1. orthorhombic WMnB2 (tungsten manganese boride) (space group No. 38): DFT (r2SCAN) energy of formation -0.44 eV per atom